Q: What does r2SCAN on r2SCAN+rVV10 geometries give for a free-standing (101) film of 4 cation layers cut from anatase (I41/amd) TiO2 (2×1 cell, with 1 NH3 taken up on each face per 39 Å² cell) (remark: not checked against measurements; these methods wrongly put other TiO2 phases below rutile)?
A: The E − E(bulk P42/mnm rutile + free NH₃) at 0 K is 27.2 meV per cation and the E_bulk(parent crystal) − E_bulk(rutile, P42/mnm) is -42.5 meV per cation.